DFT results

[HSEsol] Ni7Mn2Y3 (C2/m), Re substituting for Mn (Re_Mn), substituted fraction x = 1/6: DOS near E_F (about ±0.4 eV) = 0.414 states/eV per atom, spin polarization ratio near the Fermi energy = -20.06 %, total spin moment m_s of the cell = 24.06 μ_B, max. atomic spin moment m_s = 3.839 μ_B
[HISS] AlTi2C MAX phase (P63/mmc), Bi substituting for Ti (Bi_Ti), substituted fraction x = 1/16: DOS near E_F (about ±0.4 eV) = 0.271 states/eV per atom
[r2SCAN] Ag6YMg (C2/m), Pb substituting for Ag (Pb_Ag) (next to 8 Ag, 3 Mg and 1 Y), 8.33% Pb doping: DOS near E_F (about ±0.4 eV) = 0.320 states/eV per atom
[r2SCAN+D3(BJ)-ATM] RuTi12Si23 (P2): DOS near E_F (about ±0.4 eV) = 0.390 states/eV per atom
[LDA] AlZnAg2Sc4 (R-3m), neutral Ag on the Al site (Ag_Al), simulation box of 32 atoms: DOS near E_F (about ±0.4 eV) = 0.979 states/eV per atom
[PBEsol] Pt2Mg5 (P-1), neutral Mg monovacancy (V_Mg) (next to 4 Mg and 4 Pt), simulation box of 28 atoms: DOS near E_F (about ±0.4 eV) = 0.365 states/eV per atom
[MS-B86bl] bcc V: DOS near E_F (about ±0.4 eV) = 1.635 states/eV per atom
[WC] Zn2Ag5Ca2 (P4/mmm): DOS near E_F (about ±0.4 eV) = 0.384 states/eV per atom